Computed values

- YF3 (yttrium fluoride) [P-3c1], substitutional Hf on the Y site: DFT-HSE06 charge-state transition level (+/0) referenced to the VBM 8.11 eV, charge-state transition level (+/0) under the CBM 1.91 eV, charge-state transition level (2−/3−) referenced to the VBM 8.94 eV, charge-state transition level (2−/3−) under the CBM 1.08 eV
- AsSF [P2_1/m], substitutional N on the S site: DD-RSH-CAM (remark: further charges may be stable) charge-state transition level (0/−) referenced to the VBM 1.94 eV, charge-state transition level (0/−) under the CBM 2.30 eV
- Cd2Si2AsP3 [C2], Cr on Cd's site: DFT-HSE06 charge-state transition level (+/0) referenced to the VBM 0.07 eV, charge-state transition level (+/0) under the CBM 1.84 eV, charge-state transition level (0/−) referenced to the VBM 1.52 eV, charge-state transition level (0/−) under the CBM 0.39 eV
- Na14Cd2O9 [P-3], substitutional Li on the Cd site: r²SCAN with HSE06 band edges (remark: further charges may be stable) charge-state transition level (0/−) referenced to the VBM 1.65 eV, charge-state transition level (0/−) under the CBM 1.24 eV
- monoclinic gallium oxide, interstitial Ni atom: r²SCAN with HSE06 band edges (remark: further charges may be stable) charge-state transition level (4+/3+) referenced to the VBM 0.77 eV, charge-state transition level (4+/3+) under the CBM 3.41 eV, charge-state transition level (+/0) referenced to the VBM 3.43 eV, charge-state transition level (+/0) under the CBM 0.75 eV
- ferroelectric orthorhombic hafnium oxide, substitutional Mg on the Hf site: PBE0 (remark: the host may rearrange around Mg_Hf(+1); the host may rearrange around Mg_Hf(0)) charge-state transition level (+/0) referenced to the VBM 1.15 eV
- pyrite-type SiN2, substitutional P on the N site: DFT-HSE06 charge-state transition level (2+/+) referenced to the VBM 0.09 eV, charge-state transition level (2+/+) under the CBM 6.64 eV, charge-state transition level (+/0) referenced to the VBM 0.60 eV, charge-state transition level (+/0) under the CBM 6.13 eV
- SrSn(PO4)2 [C2/c], N on O's site, site 8f at 0.16 0.46 0.4: r²SCAN with HSE06 band edges charge-state transition level (+/0) referenced to the VBM 0.50 eV, charge-state transition level (+/0) under the CBM 5.32 eV, charge-state transition level (0/−) referenced to the VBM 2.74 eV, charge-state transition level (0/−) under the CBM 3.09 eV
- CuScHfS4 [Imma], substitutional Zr on the Sc site: DFT-HSE06 (remark: further charges may be stable) charge-state transition level (+/0) referenced to the VBM 0.90 eV, charge-state transition level (+/0) under the CBM 0.00 eV
- leiteite (zinc metaarsenite), substitutional F on the O site, on the 4e position, fractional coordinates 0.5, 0.24, 0.69: r²SCAN+rVV10 with HSE06 band edges charge-state transition level (+/0) referenced to the VBM 3.06 eV, charge-state transition level (+/0) under the CBM 1.78 eV, charge-state transition level (0/−) referenced to the VBM 3.47 eV, charge-state transition level (0/−) under the CBM 1.37 eV
- orthorhombic germanium monosulfide, substitutional O on the S site: r²SCAN+rVV10 with HSE06 band edges charge-state transition level (0/2−) referenced to the VBM 1.60 eV, charge-state transition level (0/2−) under the CBM 0.09 eV
- quartz (silica) [P3_221], B–C defect pair (B_Si–C_Si): PBE0 (remark: the host may rearrange around B_Si–C_Si(+1)) charge-state transition level (+/0) referenced to the VBM 1.12 eV